With r2SCAN+U, we obtain for a (112) slab of BaSrNi4V4O16 (I-4c2, No. 120) a γ_surf of 0.9 J m-2.

With DFT-r2SCAN, we obtain for the (001) surface of Ba4LaSbSe4 (I4/m) a γ_surf of 0.4 J m-2.

Calculations on the (0001) surface of NiAl2GeO6 (P-3m1) with r2SCAN+U (remark: may be polar) yield a γ_surf of 1.3 J m-2.

With r2SCAN+rVV10, we obtain for the (110) surface of HgScInSnS6 (I41md) a γ_surf of 0.5 J m-2.

Calculations on a (001) slab of Pt2AuAl (Pmma, No. 51) with DFT-r2SCAN yield a γ_surf of 1.0 J m-2.

Calculations on a (021) slab of silver metasilicate (P2_12_12_1, No. 19) with DFT-r2SCAN (remark: may be polar) yield a γ_surf of 0.9 J m-2.

With DFT-r2SCAN, we obtain for a (100) slab of Na2CuSbS4 (I-4, No. 82) a γ_surf of 0.3 J m-2.

With r2SCAN+rVV10, we obtain for a (01-11) slab of RePt2 (P-3m1, No. 164) a γ_surf of 2.4 J m-2.

Calculations on a (10-14) slab of Mg6Ni13Rh3Si7 (R3m, No. 160) (without spin polarization) with DFT-r2SCAN yield a γ_surf of 1.8 J m-2.

Calculations on a (100) slab of Be11PtSe12 (Pmna, No. 53) with DFT-r2SCAN yield a γ_surf of 0.0 J m-2.

Calculations on a (110) slab of Sc3AsS3 (I4_132, No. 214) with DFT-r2SCAN yield a γ_surf of 0.8 J m-2.

With DFT-r2SCAN, we obtain for the (011) surface of CaRh3Si2 (Imma) a γ_surf of 1.8 J m-2.